Crystal; Case; Theory; Remark; Result
MoS2 (2H polytype, P63/mmc) containing 5.8×10²⁰ As atoms per cm³ on 1.56% of its S lattice sites; bulk layered material, ordered neutral dopants, lattice constants fixed at pristine r2SCAN+rVV10 values, SOC neglected; r2SCAN on r2SCAN+rVV10 geometries; not checked against measurements; "dopant-induced VB edge shift (host-core reference) 0.056 eV; Bloch character retained by the valence band edge 97 %; atom-projected weight of As at the valence band edge EV 1.5 %; host-core-aligned shift of the conduction band minimum (CBM) with doping 0.014 eV; remaining spectral weight at the bottom of the conduction band 98 %; As-projected weight of the conduction-band edge 0.2 %"
MgZnO2 (Pmc21) with Mo on 6.25% of the Zn sites (1.3×10²¹ cm⁻³); ordered alloy, periodic array of neutral dopants, at the undoped r2SCAN lattice, site symmetry 1, no spin-orbit coupling; HSE06 on r2SCAN geometries; "not checked against measurements; another form is close in energy, and other methods may prefer it"; "dopant-induced VB edge shift (host-core reference) -0.061 eV; Bloch character retained by the valence band edge 90 %; atom-projected weight of Mo at the valence band edge EV 0.2 %; VBM spin splitting (minority − majority) 0.020 eV"
anatase TiO2:Zr (I41/amd) with Zr_Ti on 1.56% of Ti sites, 4.6×10²⁰ cm⁻³; non-SOC calculation, ordered array of neutral impurities, host at its undoped r2SCAN lattice constants; TASK on r2SCAN geometries; not checked against measurements; "dopant-induced VB edge shift (host-core reference) -0.005 eV; Bloch character retained by the valence band edge 99 %; atom-projected weight of Zr at the valence band edge EV 0.0 %; host-core-aligned shift of the conduction band minimum (CBM) with doping 0.013 eV; remaining spectral weight at the bottom of the conduction band 99 %; Zr-projected weight of the conduction-band edge 0.3 %"
InP (space group F-43m) doped with Sb to 1.2×10²¹ cm⁻³ (6.25% substitution of P); ordered doping with neutral centers, lattice parameters constrained to undoped r2SCAN+rVV10 values, excluding spin-orbit coupling; r²SCAN; not checked against measurements; "dopant-induced VB edge shift (host-core reference) 0.117 eV; Bloch character retained by the valence band edge 93 %; atom-projected weight of Sb at the valence band edge EV 13 %; host-core-aligned shift of the conduction band minimum (CBM) with doping 0.067 eV; remaining spectral weight at the bottom of the conduction band 94 %; Sb-projected weight of the conduction-band edge 1.7 %"
AlN (hexagonal, P63mc) with 6.25% Te occupancy on the N site (3.0×10²¹ cm⁻³); non-SOC calculation, ordered array of neutral impurities, host at its undoped r2SCAN lattice constants; HSE06 on r2SCAN geometries; "not checked against measurements; the structure may be peculiar to so small a cell"; "dopant-induced VB edge shift (host-core reference) 0.530 eV; Bloch character retained by the valence band edge 54 %; atom-projected weight of Te at the valence band edge EV 33 %; VBM spin splitting (minority − majority) 0.021 eV"
hexagonal WSe2 (2H, P63/mmc) with 6.25% Te occupancy of the Se site (2.0×10²¹ Te atoms/cm³); bulk layered material, ordered neutral dopants, lattice constants fixed at pristine r2SCAN+rVV10 values, SOC neglected; r2SCAN on r2SCAN+rVV10 geometries; not checked against measurements; "dopant-induced VB edge shift (host-core reference) 0.017 eV; Bloch character retained by the valence band edge 98 %; atom-projected weight of Te at the valence band edge EV 1.3 %; host-core-aligned shift of the conduction band minimum (CBM) with doping -0.032 eV; remaining spectral weight at the bottom of the conduction band 98 %; Te-projected weight of the conduction-band edge 4.4 %"
Zn2SnO4 (P4122) with Ti on 3.12% of the Zn sites (7.7×10²⁰ cm⁻³); periodic array of neutral dopants, site beside 6 O, at the undoped r2SCAN lattice, no spin-orbit coupling; r²SCAN; not checked against measurements; "dopant-induced VB edge shift (host-core reference) -0.024 eV; Bloch character retained by the valence band edge 90 %; atom-projected weight of Ti at the valence band edge EV 0.0 %; VBM spin splitting (minority − majority) 0.000 eV; host-core-aligned shift of the conduction band minimum (CBM) with doping -0.010 eV; remaining spectral weight at the bottom of the conduction band 98 %"
BAs (F-43m) with Si replacing 1.56% of the As atoms (5.7×10²⁰ cm⁻³); non-SOC calculation, ordered array of neutral impurities, host at its undoped r2SCAN lattice constants; LAK on r2SCAN geometries; not checked against measurements; "dopant-induced VB edge shift (host-core reference) 0.076 eV; Bloch character retained by the valence band edge 97 %; atom-projected weight of Si at the valence band edge EV 1.7 %; host-core-aligned shift of the conduction band minimum (CBM) with doping 0.035 eV; remaining spectral weight at the bottom of the conduction band 99 %; Si-projected weight of the conduction-band edge 0.4 %"
InSb (F-43m) with Zn replacing 1.56% of the In atoms (2.3×10²⁰ cm⁻³); ordered doping with neutral centers, lattice parameters constrained to undoped r2SCAN+rVV10 values, excluding spin-orbit coupling; TASK on r2SCAN geometries; not checked against measurements; "dopant-induced VB edge shift (host-core reference) 0.029 eV; Bloch character retained by the valence band edge 99 %; atom-projected weight of Zn at the valence band edge EV 0.5 %; host-core-aligned shift of the conduction band minimum (CBM) with doping 0.027 eV; remaining spectral weight at the bottom of the conduction band 100 %; Zn-projected weight of the conduction-band edge 0.6 %"
Sn_Ti-doped TiO2 anatase (I41/amd) at 6.25% Ti-site occupancy (1.8×10^21 cm^-3); non-SOC calculation, ordered array of neutral impurities, host at its undoped r2SCAN lattice constants; TASK on r2SCAN geometries; not checked against measurements; "dopant-induced VB edge shift (host-core reference) -0.014 eV; Bloch character retained by the valence band edge 99 %; atom-projected weight of Sn at the valence band edge EV 0.1 %; host-core-aligned shift of the conduction band minimum (CBM) with doping 0.067 eV; remaining spectral weight at the bottom of the conduction band 84 %; Sn-projected weight of the conduction-band edge 0.0 %"
GaAlAs2:Zn (P-4m2, [Zn] = 6.8×10²⁰ cm⁻³, 6.25% of Al sites); neutral dopants arranged periodically in an ordered alloy, fixed undoped r2SCAN cell, without spin-orbit interaction; LAK on r2SCAN geometries; not checked against measurements; "dopant-induced VB edge shift (host-core reference) 0.106 eV; Bloch character retained by the valence band edge 95 %; atom-projected weight of Zn at the valence band edge EV 2.6 %; host-core-aligned shift of the conduction band minimum (CBM) with doping 0.041 eV; remaining spectral weight at the bottom of the conduction band 98 %; Zn-projected weight of the conduction-band edge 0.2 %"
AlN (P63mc) with S on 6.25% of the N sites (3.0×10²¹ cm⁻³); periodic array of neutral dopants, at the undoped r2SCAN lattice, no spin-orbit coupling; HSE06 on r2SCAN geometries; not checked against measurements; "dopant-induced VB edge shift (host-core reference) -0.058 eV; Bloch character retained by the valence band edge 96 %; atom-projected weight of S at the valence band edge EV 7.2 %; VBM spin splitting (minority − majority) 0.032 eV; host-core-aligned shift of the conduction band minimum (CBM) with doping -0.043 eV; remaining spectral weight at the bottom of the conduction band 54 %"
MgZnO2 (Pmc21) with 6.25% of the Zn sites occupied by W (1.3×10²¹ cm⁻³); ordered alloy, periodic array of neutral dopants, at the undoped r2SCAN lattice, site symmetry 1, no spin-orbit coupling; LAK on r2SCAN geometries; "not checked against measurements; another form is close in energy, and other methods may prefer it"; "dopant-induced VB edge shift (host-core reference) -0.058 eV; Bloch character retained by the valence band edge 83 %; atom-projected weight of W at the valence band edge EV 0.1 %; VBM spin splitting (minority − majority) 0.004 eV"